According to r2SCAN, vacancy-mediated iron diffusion on the yttrium sublattice in C-type yttria (path: the lowest for long-range travel, charge -3) (remark: a rival form or path lies close; the supercell may bias an open shell's anisotropy; not checked against measurements) has a diffusion barrier at -1.5% volume change under isotropic (hydrostatic) strain of 2.259 eV, a diffusion barrier at +1.5% volume change under isotropic (hydrostatic) strain of 2.354 eV, a minimum hopping barrier among orientations at ε_biaxial = -2% in the (001) plane of 2.016 eV, a minimum hopping barrier among orientations at ε_biaxial = +2% in the (001) plane of 2.220 eV, a migration energy at -1% strain under uniaxial stress along [110], most favorable orientation of 2.254 eV and a migration energy at +1% strain under uniaxial stress along [110], most favorable orientation of 2.276 eV.
According to PBEsol, vacancy-mediated vanadium diffusion on the niobium sublattice in niobium metal (path: the lowest for long-range travel) (remark: this method makes the host too soft in shear; an unconfirmed saddle; this method missed its lab check) has a diffusion barrier at -1.5% volume change under isotropic (hydrostatic) strain of 0.898 eV, a diffusion barrier at +1.5% volume change under isotropic (hydrostatic) strain of 0.855 eV, a minimum hopping barrier among orientations at ε_biaxial = -2% in the (110) plane of 0.817 eV, a minimum hopping barrier among orientations at ε_biaxial = +2% in the (110) plane of 0.816 eV, a migration energy at -1% strain under uniaxial stress along [100], most favorable orientation of 0.877 eV and a migration energy at +1% strain under uniaxial stress along [100], most favorable orientation of 0.874 eV.